Simulation summary

At the HSE06 level, the complex formed by a native nitrogen interstitial and a native nitrogen interstitial in wurtzite AlN in P63mc, No. 186 (charge +1, spin 1/2, about C1 symmetry, nucleus: N with 1 N at 1.39 Å and 3 Al at 1.88 to 1.97 Å, 2.38 Å from the atom with the most spin) shows a ¹⁴N Fermi contact hyperfine constant of 3.87 MHz, a dipolar hyperfine coupling T of ¹⁴N (A∥ = A_iso + 2T) of 3.45 MHz, an e²Qq/h (¹⁴N) of 5.24 MHz, an asymmetry of the EFG tensor of 0.02, a net spin within the atom's Voronoi cell of 0.054 electrons and a s-projected spin magnetization within the atom's PAW sphere of 0.002 electrons.
At the r²SCAN+rVV10 level, the reaction O-SiH2(NHtBu)* + H2O → O-SiH2(OH)* + tBuNH2 (co-reactant's ligand exchange; following O-H* + SiH2(NHtBu)2 → O-SiH2(NHtBu)* + tBuNH2; the grafted Si is bonded to one O of the surface) on hydroxylated α-Al2O3(0001) surface bearing 15.3 bridging OH per nm² (simulation box cross-sectional area: 1.37 nm2) shows a change in outward dipole moment per cell from the pre-reaction to the post-reaction surface (any gaseous product removed) of -0.42 e Å.
At the r²SCAN+rVV10 level, anatase TiO2:Sr (1 Sr replacing Ti, 1 O vacancy, 12-formula-unit cell) (lowest-energy configuration found, zero stress) (remark: this method missed its lab check; the rutile cell is probably only metastable; the rutile cell is partly reconstructed; the rutile cell can't hold a distortion that may lower it; the anatase cell is partly reconstructed; these methods wrongly put other TiO2 phases below rutile) shows a total energy with respect to the rutile phase of -5.8 meV per formula unit.
According to r²SCAN with HSE06 band edges, iron on the zirconium site in ordered PbZr0.5Ti0.5O3 in R3m, No. 160 (remark: less sure for a partly filled d or f shell; the host's gap is unsure; this method missed its lab check) has a transition level ε(+1/−1) measured from the VBM of 0.97 eV, a transition level ε(+1/−1) measured down from the CBM of 2.91 eV, a transition level ε(−1/−2) measured from the VBM of 2.67 eV and a transition level ε(−1/−2) measured down from the CBM of 1.21 eV.
At the r²SCAN+rVV10 level, one N2 molecule on free-standing graphene with a divacancy (chemisorbed) (remark: bonds of the sheet break open; one such state, which may not be the lowest) shows a distance between the center of mass and the sheet midplane of 0.00 Å, an in-plane separation between the molecular center of mass (COM) and the center of the defect of 0.00 Å, a molecular-axis tilt from the membrane normal of 90 °, a net molecular charge (Bader) of -1.83 e, a shortest N(molecule)–C(sheet) distance of 1.40 Å and an intramolecular N-N bond length of 1.452 Å.
According to r²SCAN+rVV10, an MFM capacitor of tetragonal (P4mm) PbTiO3 (001) with its VN(001) top and bottom electrodes shorted (16 cation planes thick, ending in TiO2 below and PbO above, rock-salt VN strained to fit the film, abrupt single-domain model, polarized toward the top interface) (remark: not checked against measurements; the electrode is strained by up to 5.3%; sensitive to spin; carriers spilled into the film in r2SCAN+rVV10, so barriers and fields reflect a pinned band edge, not the interface) has an out-of-plane electric field in the film (negative when opposite to the polarization) of -0.5 MV/cm.
According to RPBE ΔSCF on r²SCAN+rVV10 geometries, a surface Pt atom (bonded to 9 Pt, and to N of the adsorbate; level with the adsorbate-free surface's top heavy atom; one of 3 alike) beside the adsorbed product of the step N2H4 → NHNH2* + H* (N2H4 dissociates at a bond to H) on bare (111)-oriented platinum surface (surface coverage 0.94 nm⁻²) (remark: the program warned about the relaxation's electronic state; the product may have lower forms) has a Pt 4f7/2 core-level binding energy (CLBE, Fermi-level reference, aligned to one measured peak) of 71.31 eV and a ΔBE(Pt 4f7/2) vs. the substrate peak of 0.25 eV.
According to r²SCAN+rVV10//rev-vdW-DF2, the reaction Ti(C6H6)2(g) + 2 SiCl4(g) + 7 H2(g) → TiSi2(s) + C6H6(g) + 3 C2H4(g) + 8 HCl(g) (remark: this method missed its lab check, putting depositions too far uphill) has a reaction energy (electronic) of 5.41 eV, a free energy of reaction, ΔGr, at 200 °C and a partial pressure of 1 bar for each gas of 3.72 eV, a free energy of reaction, ΔGr, at 300 °C and a partial pressure of 1 bar for each gas of 3.27 eV and a free energy of reaction, ΔGr, at 400 °C and a partial pressure of 1 bar for each gas of 2.84 eV.